Calculated properties

| crystal | space group | functional | shear modulus [GPa] | Young's modulus [GPa] | Poisson coefficient | D_calc [g/cm³] | bulk modulus −V(∂P/∂V) [GPa] | universal anisotropic index |
|---|---|---|---|---|---|---|---|---|
| CaCu₁₀Mg | Pmmm | r²SCAN | 47.6 | 125 | 0.31 | 6.85 | 110 | 0.08 |
| CoHf₂ | Fd-3m | r²SCAN | 55.7 | 148 | 0.33 | 12.9 | 142 | 0.00 |
| Rh₅ScY₄ | P4/mmm | r²SCAN | 38.1 | 103 | 0.36 | 7.90 | 122 | 0.05 |
| Ag₂La₂Sn | Immm | r²SCAN | 19.7 | 53.8 | 0.36 | 7.60 | 64.0 | 0.78 |
| Nb3SiC | Cmcm | r²SCAN | 124 | 316 | 0.27 | 7.35 | 229 | 0.36 |
| C₁₁H₁₇N₅S₂ | P-1 | r²SCAN+rVV10 | 4.7 | 12.5 | 0.33 | 1.42 | 11.8 | 3.8 |
| Co₂₄Mn₅ | I-43m | r²SCAN | 69.2 | 185 | 0.34 | 8.52 | 192 | 0.15 |
| C₁₀H₈CdCl₂N₂ | C2/c | r²SCAN+rVV10 | 5.4 | 14.5 | 0.35 | 2.16 | 14.4 | 6.0 |
| Al₄Sc₅Ti | P4/mmm | r²SCAN | 45.3 | 115 | 0.26 | 3.22 | 80.4 | 4.7 |
| Au₃GaZr₂ | Fmmm | r²SCAN | 54.0 | 144 | 0.33 | 12.8 | 140 | 0.68 |
| Nb₅SnTa₂ | I4/mmm | r²SCAN | 52.1 | 142 | 0.36 | 10.6 | 175 | 0.13 |
| Mg₅Zn | Pmma | r²SCAN | 20.7 | 53.6 | 0.29 | 2.47 | 43.1 | 0.33 |
| B₂EuH₈ | Pbcn | r²SCAN | 10.3 | 26.8 | 0.30 | 2.87 | 22.0 | 0.37 |
| YCoSn | Pnma | r²SCAN | 51.2 | 126 | 0.23 | 7.00 | 77.1 | 0.25 |
| Ge₃PdY₃ | C2/m | r²SCAN | 57.4 | 143 | 0.24 | 6.55 | 93.1 | 0.11 |
| HfS₈V₄ | P6₃/mmc | r²SCAN | 56.5 | 133 | 0.18 | 4.63 | 68.1 | 0.08 |